Computed values

| compound | space group | method | result |
|---|---|---|---|
| La<sub>6</sub>Ge<sub>2</sub>RuS<sub>14</sub> | P3 | r2SCAN meta-GGA | DOS effective mass m<sub>d</sub>* of the conduction band 3.5 m₀; effective density of states in the conduction band at 300 K 1.7e+20 cm⁻³; energy of the next conduction band above the lowest one 0.13 eV; hole effective mass 17 m₀; effective hole mass for density of states calculations 15 m₀; effective density of states at the valence band edge at 300 K 1.4e+21 cm⁻³ |
| ThB2O5 | C2/c | r2SCAN meta-GGA | DOS effective mass m<sub>d</sub>* of the conduction band 9.3 m₀; effective density of states in the conduction band at 300 K 7.1e+20 cm⁻³; energy of the next conduction band above the lowest one 0.00 eV; hole effective mass 1.4 m₀; effective hole mass for density of states calculations 5.2 m₀; effective density of states at the valence band edge at 300 K 3e+20 cm⁻³ |
| YIrF<sub>7</sub> | P2<sub>1</sub>/c | r2SCAN meta-GGA | DOS effective mass m<sub>d</sub>* of the conduction band 32 m₀; effective density of states in the conduction band at 300 K 4.4e+21 cm⁻³; energy offset of the next same-spin conduction band 0.00 eV; hole effective mass 44 m₀; effective hole mass for density of states calculations 29 m₀; effective density of states at the valence band edge at 300 K 4e+21 cm⁻³ |
| LiY<sub>2</sub>OsO<sub>6</sub> | P2<sub>1</sub>/c | r2SCAN meta-GGA | DOS effective mass m<sub>d</sub>* of the conduction band 4.7 m₀; effective density of states in the conduction band at 300 K 2.6e+20 cm⁻³; energy offset of the next same-spin conduction band 0.02 eV; hole effective mass 3.2 m₀; effective hole mass for density of states calculations 3.1 m₀; effective density of states at the valence band edge at 300 K 1.4e+20 cm⁻³ |
| ZnV3O(PO4)3 | P21/m | r2SCAN+U | DOS effective mass m<sub>d</sub>* of the conduction band 14 m₀; effective density of states in the conduction band at 300 K 1.4e+21 cm⁻³; energy offset of the next same-spin conduction band 0.00 eV; separation between E<sub>c</sub>↑ and E<sub>c</sub>↓ 0.37 eV; hole effective mass 5.9 m₀; effective hole mass for density of states calculations 5.1 m₀ |
| In<sub>2</sub>GeTe<sub>4</sub> | I-4 | r2SCAN+rVV10 | DOS effective mass m<sub>d</sub>* of the conduction band 1.0 m₀; effective density of states in the conduction band at 300 K 2.7e+19 cm⁻³; energy of the next conduction band above the lowest one 0.18 eV; hole effective mass 0.90 m₀; effective hole mass for density of states calculations 3.5 m₀; effective density of states at the valence band edge at 300 K 1.6e+20 cm⁻³ |
| Na4BaHg3F12 | Im-3 | r2SCAN meta-GGA | DOS effective mass m<sub>d</sub>* of the conduction band 0.70 m₀; effective density of states in the conduction band at 300 K 1.5e+19 cm⁻³; energy of the next conduction band above the lowest one 1.70 eV; energy separation ΔE to the next valence band 0.00 eV |
| Na<sub>3</sub>Pm<sub>2</sub>AcSe<sub>6</sub> | C2/m | r2SCAN+rVV10 | DOS effective mass m<sub>d</sub>* of the conduction band 1.0 m₀; effective density of states in the conduction band at 300 K 2.5e+19 cm⁻³; energy of the next conduction band above the lowest one 0.44 eV; hole effective mass 1.2 m₀; effective hole mass for density of states calculations 3.2 m₀; effective density of states at the valence band edge at 300 K 1.5e+20 cm⁻³ |
| In<sub>2</sub>SbP | Cm | r2SCAN+rVV10 | DOS effective mass m<sub>d</sub>* of the conduction band 0.036 m₀; effective density of states in the conduction band at 300 K 1.7e+17 cm⁻³; energy of the next conduction band above the lowest one 0.54 eV; hole effective mass 0.20 m₀; effective hole mass for density of states calculations 0.50 m₀; effective density of states at the valence band edge at 300 K 8.9e+18 cm⁻³ |
| CaAl2O(BO3)2 | R-3c | r2SCAN meta-GGA | DOS effective mass m<sub>d</sub>* of the conduction band 0.55 m₀; effective density of states in the conduction band at 300 K 1e+19 cm⁻³; energy of the next conduction band above the lowest one 0.56 eV; hole effective mass 13 m₀; effective hole mass for density of states calculations 16 m₀; effective density of states at the valence band edge at 300 K 1.6e+21 cm⁻³ |
| C<sub>2</sub>H<sub>2</sub>F<sub>5</sub>N<sub>3</sub>S | P2<sub>1</sub>/c | r2SCAN+rVV10 | DOS effective mass m<sub>d</sub>* of the conduction band 1.8 m₀; effective density of states in the conduction band at 300 K 6.1e+19 cm⁻³; energy of the next conduction band above the lowest one 0.19 eV; hole effective mass 14 m₀; effective hole mass for density of states calculations 9.8 m₀; effective density of states at the valence band edge at 300 K 7.8e+20 cm⁻³ |
| Cs<sub>2</sub>RbVCl<sub>6</sub> | Fm-3m | r2SCAN+U+rVV10 | DOS effective mass m<sub>d</sub>* of the conduction band 6.0 m₀; effective density of states in the conduction band at 300 K 3.7e+20 cm⁻³; energy offset of the next same-spin conduction band 1.44 eV; separation between E<sub>c</sub>↑ and E<sub>c</sub>↓ 1.15 eV; hole effective mass 13 m₀; effective hole mass for density of states calculations 9.0 m₀ |